| Crystal | Symmetry | Functional | Bulk modulus [GPa] |
|---|---|---|---|
| Sr22Nb10O47 | P1 | r2SCAN meta-GGA | 91 |
| Pd4Au3 | Immm, #71 | r2SCAN meta-GGA | 172 |